1. SO2Cl2 (#43): HLE17 calculated E_g^dir 4.473 eV
2. Bi2SbTe4 (#74): hybrid DFT (HSE06) density of states within about 0.4 eV of the Fermi energy 0.332 states/eV per atom
3. Pd6Se (#166), +2% uniaxial strain along [1-100]: DFT (PBEsol) (remark: doubtful: the average over energy may be far from the value at the Fermi level itself, and can even change the other way) density of states within about 0.2 eV of the Fermi energy 0.807 states/eV per atom
4. Be2CuAlTe4 (#121): hybrid DFT (HSE06) E_f -0.48 eV atom⁻¹